First-principles data

| compound | system | functional | remark | oxygen-17 quadrupolar coupling C_Q [MHz] | electric field gradient asymmetry parameter |
|---|---|---|---|---|---|
| InGaZnO$_4$ in the amorphous phase | O atom (neighbours Ga at 1.91 Å (which has 4 O), Ga at 1.98 Å (4 O), Zn at 2.15 Å (4 O), In at 2.20 Å (5 O); 3.62 Å from the defect) at an O vacancy holding one H (charge +1; as H on metal; the missing O was bonded to 1 In, 1 Ga and 2 Zn; nearest metals Ga at 1.9 Å, Zn at 2.3 Å, Zn at 2.4 Å, In at 2.5 Å and Zn at 3.2 Å) | r2SCAN | such values missed their lab check; a learned potential made the glass | -2.91 | 0.89 |